At the DFT (r2SCAN) level, Pd6Ag3Sn (P2/m) shows a volumetric mass density of 11.21 g/cc, a formation energy with respect to competing phases of 30 meV/atom, a cohesive energy of 3.86 eV/atom and a density of states at the Fermi energy of 0.39 per eV per atom. At the r2SCAN+rVV10 level, trigonal Hf3LiS6 (P-3m1) shows a volumetric mass density of 6.04 g/cc, a formation energy with respect to competing phases of 17 meV/atom, a cohesive energy of 5.79 eV/atom and a density of states at the Fermi energy of 0.26 per eV per atom.